Calculated properties

[HSE] a regular As-As bond with added Cl near the interface of Al2O3 on As-terminated In0.5Ga0.5As(001), 1.2 Å into the In0.5Ga0.5As from interface 1, the upper As-terminated (001) face of In0.5Ga0.5As against Al2O3 (remark: one site in one model; shallow levels aren't counted; the passivant doesn't stay bonded at the defect; includes a wider rearrangement of the stack): stable charge with the Fermi level at the VBM of In0.5Ga0.5As = 0.00 e, stable charge with the Fermi level at the CBM of In0.5Ga0.5As = -1 e